{"compound": "amorphous InGaZnO4", "system": "O atom (bonded to 3 In and 1 Ga; 3.74 Å from the defect) at interstitial H (charge -1; as a hydroxyl; nearest metals Ga at 2.4 Å, Ga at 2.5 Å, Zn at 2.8 Å, Ga at 2.9 Å and Ga at 3.1 Å)", "method": "r2SCAN meta-GGA", "remark": "such values missed their lab check; a learned potential made the glass; metals trap two of the electrons, and in HSE06 such forms are almost never as stable as charge +1; the sign means little, as η is near 1", "C_Q (e²qQ/h) of ¹⁷O [MHz]": -1.82, "electric-field-gradient (EFG) asymmetry η": 0.93}